Calculated properties

bare Ru(0001) versus amorphous Si3N4 with 4.3 F and 4.3 NH per nm², initial uptake of bis(ethylcyclopentadienyl)ruthenium with no inhibitor, precursor at 10 Pa
functional: transition-state theory on rev-vdW-DF2//r2SCAN+rVV10 (no better than guessing on published processes)
remark: this method missed its lab check on sticking probabilities; first steps on ideal surfaces, not a film's selectivity; one patch of a glass that a learned potential made; the slab has a lower form; this approach missed its lab check on selectivity; uptake on Ru(0001) may be too high
log10 of the uptake rate on Ru(0001) over that on fluorinated Si$_3$N$_4$ at 250 °C: 21.3
log10 of the uptake rate on Ru(0001) over that on fluorinated Si$_3$N$_4$ at 350 °C: 18.1